We ran rev-vdW-DF2 on the band of the bend of OH bonded to Hf and Si (the lower in wavenumber of 2 such; one mode per cell) at the reacting site before the step Hf-O-H* + SiH(NMe2)3 → Hf-O-SiH(NMe2)2* + HNMe2 (earlier: HfCl4 binds at O-H and loses Cl as HCl, then H2O replaces the grafted group's Cl with OH, releasing HCl (three times)) on hydroxylated (101) face of α-cristobalite SiO2 with 4.9 OH nm⁻² present as single silanols (lateral cell size 1.6 nm²) (remark: not checked against measurements; less sure, as it couples to atoms that were held) and found that its infrared intensity per cell for polarization perpendicular to the surface is 27 km/mol.